* Ni3Si4 (space group P-1), neutral Si vacancy (6-fold site), 35-atom cell, Ni-rich: r²SCAN formation energy 1.6 eV